First-principles data

- Si in Ge(001) at −1.5% strain under Sb at Δμ = −0.04 eV: VASP (PBE) surface energy per unit area 0.246 J/m², chemical potential Δμ at clearing -0.622 eV, average surface stress 0.161 N/m, chemical-potential margin to the nearest phase boundary 0.58 eV, segregation energy E_seg 0.0484 eV
- C impurity in strained Si(001) under Sb (ε = −1.5%, Δμ_Sb = −0.48 eV): r²SCAN surface energy per unit area 0.840 J/m², chemical potential Δμ at clearing -1.04 eV, average surface stress -0.433 N/m, chemical-potential margin to the nearest phase boundary 0.56 eV, segregation energy E_seg 0.209 eV